Computed values

r²SCAN gives LaNiMn<sub>2</sub>N<sub>3</sub> (P6<sub>3</sub>22, no. 182) a largest atomic moment of 2.89 μB, a magnetisation of 0.00 T, a size of the spin polarisation at Fermi level of 0.00 % and a lead of parallel spins over the best other order of -179 meV per magnetic atom.
r²SCAN gives Pb2TiO5 (Ima2) a theoretical least direct gap of 1.98 eV.
r2SCAN+U gives Cs<sub>16</sub>Ni<sub>7</sub>MnF<sub>48</sub> (Fm-3m, no. 225) a density of 4.12 g/cm³ and an energy above competing phases of 0 meV/atom.
r²SCAN gives Sr<sub>3</sub>O<sub>2</sub> (P4/mmm, no. 123) a net magnetic moment of 0.00 μB/atom.
r2SCAN+rVV10 gives SnNbSe<sub>4</sub> (P2/m, no. 10) a net magnetic moment of 0.00 μB/atom.
G₀W₀@HSE06 with spin-orbit coupling predicts that InSn2As (R3m) (start: HSE06) has a margin of the class by G0W0 of 0.26 eV, an inversion energy by G0W0 (negative if inverted) of -0.26 eV and a lasting inversion energy by G0W0 of -0.26 eV.
r²SCAN gives LaTh<sub>2</sub>Mn<sub>3</sub>C<sub>6</sub> (Amm2, no. 38) a lowest optical vibration at Γ of 84 cm⁻¹ and a highest vibration at Γ, without the longitudinal shift of 1114 cm⁻¹.
r2SCAN+U gives Y<sub>8</sub>Cu<sub>4</sub>MnFe<sub>3</sub>O<sub>20</sub> (Pm, no. 6) a shear modulus of 44 GPa and a Young's modulus of 121 GPa.
PBEsol+DMFT at 600 K with a fixed double counting predicts that VPd<sub>2</sub>Cu (Pmmm, no. 47) (double counting: fixed, bands: pbesol, kelvin: 600) has a magnetic ions' share of the states at the poorer edge of the gap by DMFT, taken as 0 if there is no gap or a wide band sets it of 0.00 %.
r²SCAN gives Y<sub>6</sub>B (Cmcm, no. 63) a largest atomic moment of 0.29 μB, a magnetisation of 0.00 T, a size of the spin polarisation at Fermi level of 0.00 % and a lead of parallel spins over the best other order of -177 meV per magnetic atom.
HSE06 gives AlSi5B23 (Cm) a theoretical band gap of 1.70 eV.
r²SCAN gives K<sub>2</sub>AgO(NO<sub>3</sub>) (Pca2<sub>1</sub>, no. 29) a formation energy of -0.93 eV/atom.
r²SCAN predicts that CaMn<sub>4</sub>Al<sub>6</sub>Si<sub>2</sub> (Immm, no. 71) has a largest atomic moment of 2.72 μB, a magnetisation of 0.00 T, a size of the spin polarisation at Fermi level of 0.00 % and a lead of parallel spins over the best other order of -6 meV per magnetic atom.
r²SCAN predicts that Ti<sub>2</sub>V<sub>10</sub>Ga<sub>3</sub>Sb (Pmmm, no. 47) has a volume of 14.8 Å³/atom.
r²SCAN predicts that ZnAlGeN<sub>3</sub> (R-3m, no. 166) has a volume of 10.3 Å³/atom.
HSE06 fit to orders gives KLiLa<sub>5</sub>MoTc<sub>4</sub>O<sub>18</sub> (P1, no. 1) (transition: Curie) a mean-field Curie temperature by the fit to orders in HSE06 of 1024 K, a Curie-Weiss temperature by the fit to orders in HSE06 of -902 K, a magnon bandwidth by the fit to orders in HSE06 of 216 meV and a spin-wave stiffness by the fit to orders in HSE06 of 1483 meV Å².
r²SCAN predicts that the (01-11) facet of K<sub>3</sub>(TeO<sub>3</sub>)I (P3, no. 143) has a surface energy of 0.13 J/m2.
r2SCAN+U gives Mn<sub>4</sub>AlW<sub>2</sub>SiO<sub>12</sub> (P-1, no. 2) a density of 6.91 g/cm³.
r2SCAN+rVV10 predicts that Cu<sub>5</sub>AlO<sub>3</sub>S (P-1, no. 2) has a formation energy of -1.09 eV/atom.
r²SCAN predicts that Ba<sub>2</sub>La<sub>2</sub>NiAs<sub>4</sub> (P2<sub>1</sub>/c, no. 14) has a volume of 29.7 Å³/atom.
r2SCAN+U predicts that CFeO4Tl (Pbca) has a volume of 13.8 Å³/atom.
r²SCAN gives Ca<sub>3</sub>RhBi<sub>3</sub> (Pnma, no. 62) a density of 6.71 g/cm³, an energy above competing phases of 118 meV/atom, a cohesive energy of 3.36 eV/atom and a states at Fermi level of 0.47 per eV per atom.
r²SCAN predicts that the (001) surface of ZnPtS2 (P42/mmc) (remark: may be polar) has a surface energy of 1.94 J/m2.
r2SCAN+rVV10 predicts that Al<sub>4</sub>SbAs<sub>3</sub> (P-43m, no. 215) has a formation energy of -0.48 eV/atom.
r²SCAN predicts that BaTa<sub>3</sub>Zn<sub>5</sub> (P-3m1, no. 164) (remark: the magnetic order is undecided) has a net magnetic moment of 0.05 μB/atom.
r2SCAN+rVV10 predicts that CuGa<sub>2</sub>RhS<sub>5</sub> (Cmc2<sub>1</sub>, no. 36) has a density of 4.58 g/cm³, an energy above competing phases of 15 meV/atom and a cohesive energy of 4.20 eV/atom.
r²SCAN gives Y4Mn3Co3Al2 (P-6m2) a net magnetic moment of 0.04 μB/atom.
r²SCAN gives NbRh<sub>4</sub>Si<sub>2</sub> (P4<sub>2</sub>/mnm, no. 136) a formation energy of -0.56 eV/atom.
r²SCAN predicts that terbium monotelluride (TbTe) (P4/nmm, no. 129) (remark: 4f moments left out) has a net magnetic moment of 0.00 μB/atom.
r2SCAN+rVV10 gives CuTiTeO5 (P212121) a theoretical band gap of 1.60 eV.
r²SCAN predicts that La<sub>2</sub>ScN<sub>3</sub> (C2/m, no. 12) has a formation energy of -1.67 eV/atom.
r²SCAN predicts that TlFeO3 (R3m) has a bulk modulus of 169 GPa.